Q: What does transition-state theory on r2SCAN+rVV10 give for the reaction N-H* + Ru(dmbd)(CO)3 → N-Ru(CO)3(dmbd·H)* (Ru(dmbd)(CO)3 = tricarbonyl(2,3-dimethylbutadiene)ruthenium) on β-phase Si₃N₄ (0001) facet with areal densities [Si-H] = 6.0 nm⁻² and [NH] = 6.0 nm⁻² (1.50 nm² slab cell, gas phase at 10 Pa) (remark: this method missed its lab check on sticking probabilities; a lower path may exist; with estimated vibrations)?
A: The log10 of the site-normalized net reaction rate in s⁻¹ at 150 °C, with competing channels neglected is -31.8, the log10 of the site-normalized net reaction rate in s⁻¹ at 250 °C, with competing channels neglected is -25.9, the log10 of the site-normalized net reaction rate in s⁻¹ at 350 °C, with competing channels neglected is -21.9 and the log10 of the site-normalized net reaction rate in s⁻¹ at 450 °C, with competing channels neglected is -18.9.

Q: What does transition-state theory on rev-vdW-DF2//r2SCAN+rVV10 give for the reaction HfCl4 → HfCl3* + Cl* at a full inhibitor layer of dichlorodimethylsilane (bound by SiMe2Cl2 + H* → SiC2H6Cl* + HCl; 3.3 per nm²) on a-HfO₂ with a surface OH coverage of 6.7 per nm² (1.19 nm² slab cell, gas phase at 10 Pa) (remark: not checked against measurements; an unconfirmed saddle; one patch of a glass that a learned potential made; the product can fall back, so it assumes a further step that takes 1 s; with estimated vibrations)?
A: The log10 of the site-normalized net reaction rate in s⁻¹ at 150 °C, with competing channels neglected is -28.6, the log10 of the site-normalized net reaction rate in s⁻¹ at 250 °C, with competing channels neglected is -25.8 and the log10 of the site-normalized net reaction rate in s⁻¹ at 350 °C, with competing channels neglected is -23.8.

Q: What does transition-state theory on r2SCAN+rVV10 give for the reaction Hf(NMe2)4 → Hf(NMe2)3* + NMe2* (Hf(NMe2)4 = tetrakis(dimethylamido)hafnium) at a full inhibitor layer of ethanol (bound by EtOH → C2H5O* + ½ H2; 7.8 per nm²) on pristine cubic TaN(100), distorted (1.54 nm² slab cell, gas phase at 10 Pa) (remark: not checked against measurements; a structure isn't fully relaxed; from a constrained structure, not a true saddle; its electronic state is in doubt; the final products' energy is unknown; the ideal slab's distortion is peculiar to this cell; the inhibitors move aside, over an unknown barrier; with estimated vibrations)?
A: The log10 of the site-normalized net reaction rate in s⁻¹ at 150 °C, with competing channels neglected is -55.1, the log10 of the site-normalized net reaction rate in s⁻¹ at 250 °C, with competing channels neglected is -45.9 and the log10 of the site-normalized net reaction rate in s⁻¹ at 350 °C, with competing channels neglected is -39.6.

Task: estimate the transition-state theory on r2SCAN+rVV10 result for the reaction O-H* + HfCp(NMe2)3 → O-Hf(NMe2)3* + CpH (HfCp(NMe2)3 = (cyclopentadienyl)tris(dimethylamido)hafnium) on (0001) face of 4H-SiC with a single OH on every outermost silicon (0.98 nm² slab cell, gas phase at 10 Pa) (remark: this method missed its lab check on sticking probabilities; on the hexagonally stacked one of this polytype's two terraces; other bonds change too; the saddle may be that of another motion; with estimated vibrations).
Answer: log10 of the site-normalized net reaction rate in s⁻¹ at 150 °C, with competing channels neglected -18.8, log10 of the site-normalized net reaction rate in s⁻¹ at 250 °C, with competing channels neglected -15.9, log10 of the site-normalized net reaction rate in s⁻¹ at 350 °C, with competing channels neglected -14.0 and log10 of the site-normalized net reaction rate in s⁻¹ at 450 °C, with competing channels neglected -12.5

Task: estimate the transition-state theory on ωB97M-V//r2SCAN+rVV10 result for the reaction O-H* + HfCl4 → O-HfCl3* + HCl at a full inhibitor layer of benzoic acid (bound by PhCOOH + OH* → C7H5O2* + H2O; 3.4 per nm²), less one molecule per cell, on amorphous SiO2 with 4.1 OH per nm² (1.45 nm² cell, gas at 10 Pa) (remark: not checked against measurements; one patch of a glass that a learned potential made; the slab has a lower form; with estimated vibrations).
Answer: log10 of the site-normalized net reaction rate in s⁻¹ at 150 °C, with competing channels neglected 0.2, log10 of the site-normalized net reaction rate in s⁻¹ at 250 °C, with competing channels neglected 2.7 and log10 of the site-normalized net reaction rate in s⁻¹ at 350 °C, with competing channels neglected 3.4

Task: estimate the transition-state theory on rev-vdW-DF2//r2SCAN+rVV10 result for the reaction CoCp(CO)2 → Co(C5H5)(CO)* + CO* (CoCp(CO)2 = dicarbonyl(cyclopentadienyl)cobalt) at a full inhibitor layer of aniline (bound by aniline → C6H6N* + ½ H2; 2.0 per nm²), less one molecule per cell, on bare (0001) face of cobalt (1.47 nm² slab cell, gas phase at 10 Pa) (remark: not checked against measurements; from a constrained structure, not a true saddle; with estimated vibrations).
Answer: log10 of the site-normalized net reaction rate in s⁻¹ at 150 °C, with competing channels neglected 4.3, log10 of the site-normalized net reaction rate in s⁻¹ at 250 °C, with competing channels neglected 4.2 and log10 of the site-normalized net reaction rate in s⁻¹ at 350 °C, with competing channels neglected 4.1

Task: estimate the transition-state theory on optB88-vdW//r2SCAN+rVV10 result for the reaction HfCl4 → HfCl3* + Cl* at a full inhibitor layer of (dimethylamino)trimethylsilane (bound by SiMe3(NMe2) + H* → SiC3H9* + C2H7N; 2.8 per nm²), less one molecule per cell, on wz-CoO(0001) with 5.7 bridging OH nm⁻², as a model of the native oxide on cobalt (1.40 nm² slab cell, gas phase at 10 Pa) (remark: not checked against measurements; the product can fall back, so it assumes a further step that takes 1 s; this method nearly closes the oxide's gap; with estimated vibrations).
Answer: log10 of the site-normalized net reaction rate in s⁻¹ at 150 °C, with competing channels neglected 1.0, log10 of the site-normalized net reaction rate in s⁻¹ at 250 °C, with competing channels neglected 1.0 and log10 of the site-normalized net reaction rate in s⁻¹ at 350 °C, with competing channels neglected 1.1

Q: What does transition-state theory on ωB97M-V//r2SCAN+rVV10 give for the reaction C4H10O3P* + H2O → BuPO3H2 + OH* at a full inhibitor layer of butylphosphonic acid (bound by BuPO3H2 + OH* → PC4H10O3* + H2O; 5.4 per nm²) on amorphous Al2O3 with 7.2 OH per nm² (1.11 nm² cell, gas at 10 Pa) (remark: r2SCAN+rVV10 missed its lab check on layers' densities and losses; an upper limit; one patch of a glass that a learned potential made; other bonds change too; the loss may only thin the layer; the reference surface relaxed to a lower form; the slab has a lower form)?
A: The log10 of the site-normalized net reaction rate in s⁻¹ at 150 °C, with competing channels neglected is -10.8, the log10 of the site-normalized net reaction rate in s⁻¹ at 250 °C, with competing channels neglected is -7.4, the log10 of the site-normalized net reaction rate in s⁻¹ at 350 °C, with competing channels neglected is -6.0 and the log10 of the site-normalized net reaction rate in s⁻¹ at 450 °C, with competing channels neglected is -5.2.